First-principles data

the pre-reaction complex of the gas-phase protolysis YCl<sub>3</sub> + H<sub>2</sub>O<sub>2</sub> → Y(OOH)Cl<sub>2</sub> + HCl (spin singlet) was studied in ωB97X-D3(BJ), where its length of the Y–Cl bond that is cleaved in the reaction equals 2.48 Å, its MBO of the Y–Cl bond that breaks in the reaction equals 0.90, its length of the H–O bond that is cleaved in the reaction equals 0.98 Å, its MBO of the H–O bond that breaks in the reaction equals 0.92, its Y–O distance (bond formed in the reaction) equals 2.42 Å and its Mayer bond index of the Y-O bond that the reaction creates equals 0.39.